Formula & System & Functional & Remark & Deformation energy of the surface [eV] & Deformation energy of the adsorbate [eV] & Interaction energy of the deformed adsorbate and surface [eV] & Nonlocal dispersion term of the adsorption energy [eV] & Zero-point energy change on adsorption [eV] & Highest harmonic wavenumber of the adsorbate [cm-1] \\
\hline
SiH2Cl2 adsorbed on AlN(0001), with OH on three in four of the top Al atoms and H2O on the rest & coverage 1.00 per nm², intact & r²SCAN+rVV10 & the slab has an unscreened polarization field; the surface is metastable, as it has a lower form; at best metastable, as a reacted form is lower in r2SCAN+rVV10; a bond of the surface opens & 2.63 & 3.21 & -6.51 & -0.32 & 0.06 & 2134 \\